DFT results

crystal  space group  method  electron effective mass me* at 2° to [11̄0] [m_0]  electron effective mass me* at 16° to [110] [m_0]  electron effective mass at 3° from the normal to the ab plane [m_0]
C₇H₁₃NO₂  P1̄  r²SCAN+rVV10  1.3  5.1  31